Computed values

[r2SCAN meta-GGA] Al with V in solid solution (550 K): volume increase per atom of solute in solid solution = -3.06 Å3
[r2SCAN+rVV10 with HSE06 band edges] TaB2 (10-11) (P6/mmm) contact on ZnTe (110) (F-43m) (remark: this method failed a lab check: a barrier's change between two metals on one substrate): n-SBH = 1.17 eV, p-SBH = 0.862 eV
[r2SCAN+rVV10] Ti3Se4 (11-20) (P63/m)/Cu (100) (Fm-3m) stack, coincidence cell 3: work of separation W_sep = 1.27 J/m^2, closest atomic contact across the interface = 2.32 Å, ΔΦ (film relative to the substrate) = -0.154 eV
[r2SCAN+rVV10] Fm-3m Al(110) on Pnma ZrGe(110), fit 3: work of separation W_sep = 2.05 J/m^2, closest atomic contact across the interface = 2.56 Å, ΔΦ (film relative to the substrate) = 0.367 eV
[r2SCAN+rVV10 with HSE06 band edges] SiO2 (001) (I-42d)/Tl2PtCl6 (100) (Fm-3m) stack: hole barrier from the film into the substrate = -2.32 eV, electron barrier from the substrate into the film = 2.95 eV
[r2SCAN+rVV10] YZn (100) (Pm-3m)/ZrMo2 (100) (Fd-3m) stack, coincidence cell 2: work of separation W_sep = 3.84 J/m^2, closest atomic contact across the interface = 2.51 Å, ΔΦ (film relative to the substrate) = 0.402 eV
[r2SCAN+rVV10] Cu3Au (100) (Pm-3m)/Ni3Sn4 (001) (C2/m) stack: work of separation W_sep = 2.59 J/m^2, closest atomic contact across the interface = 2.33 Å, ΔΦ (film relative to the substrate) = 0.0907 eV
[r2SCAN+rVV10 with HSE06 band edges] single-layer WSe2 in contact with ZrSiTe (remark: this method failed a lab check: a barrier's change between two contacts, against spectra): n-SBH = 1.42 eV, p-SBH = 0.332 eV